C15 TaV2 (Fd-3m), Na_Ta defect, 1 in 8
functional: HSE06
remark: doubtful
density of states N(E) averaged over approximately EF ± 0.4 eV: 0.660 states/eV per atom

orthorhombic intermetallic V5Ir (Cmmm)
functional: PBEsol
lowest zone-center optical phonon frequency (negative if imaginary): 145.6 cm⁻¹